GaCo3Y4 (space group Pmm2) by HSEsol => calculated bandgap 0.00 eV
PtCoZr4(100) (space group I422), film 13.0 angstroms in thickness by r2SCAN => average DOS within approximately ±0.2 eV of the Fermi level 1.164 states/eV per atom
AlPd8Fe2(100) (space group C2/m), film 19.8 angstroms in thickness by PBEsol => work function φ 4.46 eV
NiPtCo4Fe4 (space group P4mm), Cr incorporated on the Fe sublattice (site 1 of 4), 1 of 16 replaced by r2SCAN+rVV10 => average DOS within approximately ±0.4 eV of the Fermi level 0.483 states/eV per atom, spin polarization near E_F -31.37 %, max. atomic spin moment m_s 3.115 Bohr magnetons
Zr3Fe (space group P4/mmm), (110) surface, 9.0 Å film by HSE06 (remark: doubtful: it includes the strain energy of another functional's geometry) => E_surf 1.55 J m-2
Pd2WNbSi2(010) (space group P2_1/m), film 7.4 angstroms in thickness by vdW-DF-cx => work function φ 4.42 eV
MoBi6O12 (space group R-3), S incorporated on the O sublattice (next to 2 Bi), S doping level: 4.17% by optB86b-vdW => calculated widest band gap in the vicinity of the Fermi level 2.092 eV, calculated gap between the highest occupied and lowest unoccupied levels 2.092 eV
SnMgRbCs (space group Amm2), neutral Mg vacancy defect, pure-element reservoirs, 32-atom supercell by r2SCAN+D3(BJ) => formation enthalpy 1.45 eV
HgLiCsTe2 (space group I-4m2), Mn incorporated on the Li sublattice, 1 of 5 replaced by r2SCAN (remark: doubtful: the moment doesn't fit the electron count, so bands are partly filled on this k-mesh) => total spin magnetic moment of the cell 5.111 Bohr magnetons, max. atomic spin moment m_s 4.517 Bohr magnetons
Au2Ta3(001) (space group I4/mmm), film 15.2 angstroms in thickness by HSE03 => work function φ 4.95 eV
ZrHfGe (space group P-62m) by r2SCAN => cell volume per atom 19.9 Å^3/atom
Bi2AuMg6 (space group P-62m), neutral Mg vacancy defect (10-fold site), pure-element reservoirs, 27-atom supercell by r2SCAN => formation enthalpy 1.38 eV